First-principles data

Within r2SCAN+rVV10, the band of the Si-O stretch of OH bonded to Si (mixed with the bend of OH bonded to Si; motion of the slab's own bonds; 6 modes per cell) at the reacting site before the step La-O-H* + HfCl4 → La-O-HfCl3* + HCl (earlier: LaCp3 binds at O-H and loses Cp as CpH, then H2O replaces the grafted group's Cp with OH, releasing CpH (twice)) on (101) surface of α-cristobalite SiO2 with 4.9 Q³ silanols/nm² (supercell cross-section 1.6 nm²) (remark: such values missed their lab check in r2SCAN+rVV10; other bonds also changed, which the equation doesn't show) is found to have a harmonic wavenumber (intensity-weighted mean) of 894 cm-1 and a harmonic wavenumber with D in place of H of 882 cm-1. A complex of the nitrogen self-interstitial and substitutional gallium on the aluminum site (N(i)–Ga(Al)) in 2H-aluminium nitride (charge -3, C1 but nearly Cs symmetry, local vibrational mode: the only one found about its light atoms, mainly a stretch of Al-N) was studied in RPBE at r2SCAN's lattice, where its harmonic wavenumber equals 946 cm-1. Within r2SCAN+rVV10, the band of the C-H stretch of CH3 bonded to N (the 2nd highest in wavenumber of 3 such; one mode per cell) at the reacting site after the step N-H* + Hf(NMe2)4 → N-Hf(NMe2)3* + HNMe2 on amorphous Si3N4 with 4.3 NH2/nm² and 4.3 NH/nm² (supercell cross-section 1.2 nm²) (remark: such values missed their lab check in r2SCAN+rVV10; one small patch, and a learned potential made the glass; the product may have lower forms) is found to have a harmonic wavenumber of 2999 cm-1, an anharmonic wavenumber (Morse estimate) of 2869 cm-1 and a harmonic wavenumber with D in place of H of 2210 cm-1. Within r2SCAN+rVV10, the band of the antisymmetric deformation of CH3 bonded to Al and Hf (the higher in wavenumber of 2 such; one mode per cell) at the reacting site after the step O-H* + AlMe3 → O-AlMe2* + CH4 on hydroxylated (-111) surface of monoclinic HfO2 with 2.3 terminal OH/nm² and 2.3 bridging OH/nm² (supercell cross-section 1.3 nm²) (remark: such values missed their lab check in r2SCAN+rVV10; the product may have lower forms) is found to have a harmonic wavenumber of 1456 cm-1 and a harmonic wavenumber with D in place of H of 1054 cm-1. Within rev-vdW-DF2, the band of the bend of OH bonded to two Zn (mixed with the twist of SiH2 bonded to two O; the higher in wavenumber of 2 such; one mode per cell) at the reacting site after the step O-H* + O-SiH2(NEt2)* → (O)2SiH2* + HNEt2 (earlier: SiH2(NEt2)2 binds at O-H and loses NEt2 as HNEt2) on amorphous InGaZnO4 surface carrying 6.9 × 10¹⁴ OH/cm² (supercell cross-section 1.2 nm²) (remark: such values missed their lab check in r2SCAN+rVV10; one small patch, and a learned potential made the glass; the product may have lower forms) is found to have a harmonic wavenumber of 759 cm-1. Within DFT-r2SCAN, a complex of the nitrogen self-interstitial and substitutional boron on the gallium site (N(i)–B(Ga)) in wurtzite gallium(III) nitride (charge 0, Cs symmetry, local vibrational mode: the 2nd highest of 10, shared by the defect's N and B) is found to have a harmonic wavenumber of 957 cm-1, a harmonic wavenumber (¹⁵N in place of ¹⁴N at the defect's N) of 952 cm-1, a harmonic wavenumber (¹⁰B in place of ¹¹B at the defect's B) of 984 cm-1 and a harmonic wavenumber (¹⁵N in place of ¹⁴N at an N 1.36 Å from the defect's N) of 952 cm-1. The band of the twist of BH2 bonded to two Ge (mixed with the wag of H bonded to B and Ge; one mode per cell) at the reacting site after the step B2H6(g) → BH3* + BH3(g) (at two bonded surface atoms (bare Ge and bare Ge)) on Si(110) surface with all other sites capped by H (supercell cross-section 1.3 nm²) was studied in DFT-PBEsol (remark: the product may have lower forms), where its harmonic wavenumber equals 908 cm-1.